DFT results

tetragonal Mn1 Na1 Sb1 in P4/nmm, transition: Néel by r2SCAN+rVV10 fit to orders, mean field -> MFA antiferromagnetic transition temperature T_N by energy-mapping analysis 1095 K
Mn4Se3S in P-6m2, transition: Néel by r2SCAN+rVV10 fit to orders -> MFA antiferromagnetic transition temperature T_N by energy-mapping analysis 712 K, Curie-Weiss temperature from energy mapping -1013 K, magnon bandwidth W from a fit to the energies of magnetic configurations 75 meV, magnon velocity v$_m$ by energy-mapping analysis 34.5 km s⁻¹